Calculated properties

formula, symmetry, system, theory, workfunction [eV]
MgTiN2, R-3m, "(10-10) surface, 6.1 Å film", DFT (LDA), 4.45